Si(100)-(2×1), with one Br on each dimer atom, one impact of a neutral 25 eV Kr atom, incident along the normal, on a line that passes 0.93 Å from Br 2.1 Å above the top and 0.70 Å from Si at the top, slab at 0 K by r2SCAN molecular dynamics (remark: one trajectory, not a mean) → maximum depth d_max of Kr below the topmost host atom (negative above it) -1.54 Å, minimum projectile–Br separation during the impact 1.87 Å, minimum projectile–Si separation during the impact 2.57 Å, energy of the most energetic Si recoil in the target 1.72 eV, energy of the most energetic Br recoil in the target 13.57 eV
bare monoclinic HfO2(-111), one impact of a neutral 25 eV Kr atom, incident along the normal, on a line that passes 0.80 Å from O 1.2 Å below the top and 1.59 Å from Hf 1.2 Å below the top, slab at 0 K by r2SCAN molecular dynamics (remark: one trajectory, not a mean) → maximum depth d_max of Kr below the topmost host atom (negative above it) 0.69 Å, minimum projectile–Hf separation during the impact 1.95 Å, minimum projectile–O separation during the impact 1.96 Å, energy of the most energetic O recoil in the target 4.72 eV, energy of the most energetic Hf recoil in the target 4.75 eV